DFT results

TPSS predicts that Cu5NiSn3Sb3 (R3) (remark: doubtful: it includes the strain energy of another functional's geometry) has an energy relative to the composition-weighted average of Ni2SnSb and Cu2SnSb in their P-6m2 forms of 1.562 meV/atom.
TPSS predicts that Cu4Ni2Sn3Sb3 (R32) (remark: doubtful: it includes the strain energy of another functional's geometry) has an energy relative to the composition-weighted average of Ni2SnSb and Cu2SnSb in their P-6m2 forms of 5.073 meV/atom.